Calculations on Al7Ce2Cu2La in R-3m, no. 166 with r2SCAN yield an electrons per atom (filled shells, Ce 4f) of 1.1, a band centre from the Fermi level (filled shells, Ce 4f) of -0.25 eV, an electrons per atom (filled shells, Cu 3d) of 9.7, a band centre from the Fermi level (filled shells, Cu 3d) of -3.58 eV, an electrons per atom (filled shells, Al 3p) of 2.2 and a band centre from the Fermi level (filled shells, Al 3p) of -2.96 eV.

Calculations on C3H3Cu3I3N3 in Pnma, no. 62 with r2SCAN+rVV10 yield an energy above hull of 157 meV/atom, a cohesive energy of 4.14 eV/atom, a density of 4.19 g/cm³ and a formation energy with spin-orbit coupling of -0.052 eV/atom.

Calculations on Rb2BiHBr6 in Cm with r2SCAN+rVV10 yield an electron mass (at 6° from c) of 0.38 m_e, an electron mass (along b) of 3.4 m_e and an electron mass (at 6° from the normal to the bc plane) of 4.3 m_e.

With r2SCAN, we obtain for Ga3Y in P63/mmc, no. 194 a permittivity at 633 nm (ε1) of -7.4 and a permittivity at 633 nm (ε2) of 41.

Calculations on Al2NiSc3 in P4/mmm, no. 123 with r2SCAN yield a states at the Fermi level of 0.43 per eV per atom.

With r2SCAN+rVV10 shifted to the HSE06 gap, we obtain for LaPb2Se4Tl in P2/m, no. 10 a refractive index at 589 nm (nearly perpendicular to the bc plane) of 3.91, a refractive index at 589 nm (along b) of 3.94 and a refractive index at 589 nm (at 4° from c) of 3.99.

Calculations on In8Ir2Sr in Pbam, no. 55 with r2SCAN yield a nearest neighbours (Ir–In) of 2.62 Å, a nearest neighbours (In–In) of 2.90 Å and a nearest neighbours (Sr–In) of 3.41 Å.

Calculations on Br6Ca3Cl2Pb in C2/m, no. 12 with r2SCAN+rVV10 yield a hole mass (at 4° from a) of 0.74 m_e, a hole mass (along b) of 4.0 m_e and a hole mass (at 4° from the normal to the ab plane) of 6.7 m_e.